Calculated properties

transition-state theory on optB88-vdW//r2SCAN+rVV10 predicts that the reaction Hf(NMe2)4 → Hf(NMe2)3* + NMe2* (Hf(NMe2)4 = tetrakis(dimethylamido)hafnium) at a full inhibitor layer of benzoic acid (bound by PhCOOH → C7H5O2* + ½ H2; 2.0 per nm²) on clean W(110) surface (10 Pa gas pressure, 1.48 nm² cell) (remark: not checked against measurements; the inhibitors move aside, over an unknown barrier; with estimated vibrations) has a log10 of the net rate per site in s⁻¹, ignoring competing reactions (150 °C) of -21.7, a log10 of the net rate per site in s⁻¹, ignoring competing reactions (250 °C) of -18.9 and a log10 of the net rate per site in s⁻¹, ignoring competing reactions (350 °C) of -17.0.

transition-state theory on r2SCAN+rVV10 predicts that the reaction [C8H17S]* + Ru(tmm)(CO)3 → [C8H17S]Ru(tmm)(CO)2* + CO (Ru(tmm)(CO)3 = tricarbonyl(trimethylenemethane)ruthenium) at a full inhibitor layer of 1-octanethiol (bound by OctSH → C8H17S* + ½ H2; 5.7 per nm²) on clean Ru(0001) surface (10 Pa gas pressure, 1.57 nm² cell) (remark: not checked against measurements; from a constrained structure, not a true saddle; the final products' energy is unknown; with estimated vibrations) has a log10 of the net rate per site in s⁻¹, ignoring competing reactions (150 °C) of -37.1, a log10 of the net rate per site in s⁻¹, ignoring competing reactions (250 °C) of -30.3 and a log10 of the net rate per site in s⁻¹, ignoring competing reactions (350 °C) of -25.6.

transition-state theory on r2SCAN+rVV10 predicts that the reaction [C4H9O3P]H* + Ru(EtCp)2 → [C4H9O3P]Ru(EtCp)* + EtCpH (Ru(EtCp)2 = bis(ethylcyclopentadienyl)ruthenium) at a full inhibitor layer of butylphosphonic acid (bound by BuPO3H2 → PC4H10O3* + ½ H2; 5.4 per nm²), less one molecule per cell, on clean Cu(111) surface (10 Pa gas pressure, 1.48 nm² cell) (remark: not checked against measurements; a higher saddle may lie on the way; no saddle was found; the products lie above the transition state; the reference layer relaxed to a lower form; with estimated vibrations) has a log10 of the net rate per site in s⁻¹, ignoring competing reactions (150 °C) of -29.0, a log10 of the net rate per site in s⁻¹, ignoring competing reactions (250 °C) of -22.6 and a log10 of the net rate per site in s⁻¹, ignoring competing reactions (350 °C) of -18.4.

transition-state theory on r2SCAN+rVV10 predicts that the reaction C4H11O2Si* + H2O → C4H12O3Si + H* at a full inhibitor layer of butyltrihydroxysilane (bound by Si(nBu)(OH)3 + H* → SiC4H11O2* + H2O; 2.8 per nm²) on amorphous SiO2 with 4.1 OH/nm² (10 Pa gas pressure, 1.45 nm² cell) (remark: this method missed its lab check on layers' densities and losses; one patch of a glass that a learned potential made; the slab has a lower form) has a log10 of the net rate per site in s⁻¹, ignoring competing reactions (150 °C) of -10.8, a log10 of the net rate per site in s⁻¹, ignoring competing reactions (250 °C) of -8.8, a log10 of the net rate per site in s⁻¹, ignoring competing reactions (350 °C) of -7.4 and a log10 of the net rate per site in s⁻¹, ignoring competing reactions (450 °C) of -6.4.

transition-state theory on HSE06-D3(BJ)//r2SCAN+rVV10 predicts that the reaction O-H* + HfCp(OMe)3 → O-Hf(OMe)3* + CpH (HfCp(OMe)3 = (cyclopentadienyl)trimethoxohafnium) at a full inhibitor layer of aniline (bound by aniline + OH* → C6H6N* + H2O; 4.2 per nm²) on amorphous HfO2 with 6.7 OH/nm² (10 Pa gas pressure, 1.19 nm² cell) (remark: not checked against measurements; from a constrained structure, not a true saddle; one patch of a glass that a learned potential made; the final products' energy is unknown; with estimated vibrations) has a log10 of the net rate per site in s⁻¹, ignoring competing reactions (150 °C) of -44.8, a log10 of the net rate per site in s⁻¹, ignoring competing reactions (250 °C) of -37.6 and a log10 of the net rate per site in s⁻¹, ignoring competing reactions (350 °C) of -32.7.

transition-state theory on r2SCAN+rVV10 gives the reaction O-H* + InCp → O-In* + CpH (InCp = (cyclopentadienyl)indium) at a full inhibitor layer of aniline (bound by aniline + OH* → C6H6N* + H2O; 4.5 per nm²), less one molecule per cell, on amorphous Al2O3 with 7.2 OH/nm² (10 Pa gas pressure, 1.11 nm² cell) (remark: not checked against measurements; one patch of a glass that a learned potential made; the slab has a lower form; with estimated vibrations) a log10 of the net rate per site in s⁻¹, ignoring competing reactions (150 °C) of -6.0, a log10 of the net rate per site in s⁻¹, ignoring competing reactions (250 °C) of -4.9 and a log10 of the net rate per site in s⁻¹, ignoring competing reactions (350 °C) of -4.0.

transition-state theory on rev-vdW-DF2//r2SCAN+rVV10 predicts that the reaction SiC3H9* + Cl* → SiC2H6Cl* + CH3* at a full inhibitor layer of chlorotrimethylsilane (bound by SiMe3Cl → SiC3H9* + Cl*; 2.2 per nm²) on clean TiN(100) (A = 1.78 nm² per cell) (remark: r2SCAN+rVV10 missed its lab check on layers' densities and losses; faster ways of decomposing weren't searched; the product can fall back, so it assumes a further step that takes 1 s; the products may lie far above their lowest places; with estimated vibrations) has a log10 of the net rate per site in s⁻¹, ignoring competing reactions (150 °C) of -5.5, a log10 of the net rate per site in s⁻¹, ignoring competing reactions (250 °C) of -4.4, a log10 of the net rate per site in s⁻¹, ignoring competing reactions (350 °C) of -3.7 and a log10 of the net rate per site in s⁻¹, ignoring competing reactions (450 °C) of -3.2.